Calculations on CuNi$_3$ [I4/mmm] with r²SCAN yield an average Ni Bader charge of -0.01 e and an average Cu Bader charge of 0.03 e. With r²SCAN, we obtain for Ca5Ag2Cd [I4/mcm] an average Ca Bader charge of 1.25 e, an average Ag Bader charge of -1.80 e and an average Cd Bader charge of -2.66 e. With r²SCAN, we obtain for AsScY [I4/mmm] an average Y Bader charge of 1.46 e and an average As Bader charge of -2.24 e. Calculations on sinhalite (AlBMgO$_4$) with r²SCAN yield an average Mg Bader charge of 1.77 e, an average Al Bader charge of 2.59 e, an average B Bader charge of 2.41 e and an average O Bader charge of -1.69 e. With r²SCAN, we obtain for Au$_2$Hg$_3$Sc$_3$ [P-62m] an average Sc Bader charge of 1.63 e, an average Au Bader charge of -1.45 e and an average Hg Bader charge of -0.67 e. Calculations on AuGaLa$_2$Te$_5$ [Cmc2$_1$] with r2SCAN+rVV10 yield an average La Bader charge of 1.72 e, an average Au Bader charge of -0.47 e, an average Ga Bader charge of 0.69 e and an average Te Bader charge of -0.73 e. With r2SCAN+rVV10, we obtain for Br$_{12}$Cd$_5$Zn [C2/m] an average Cd Bader charge of 1.08 e, an average Zn Bader charge of 1.09 e and an average Br Bader charge of -0.54 e. Calculations on IrNTi$_3$ [Imma] with r²SCAN yield an average Ti Bader charge of 1.52 e, an average Ir Bader charge of -2.67 e and an average N Bader charge of -1.91 e.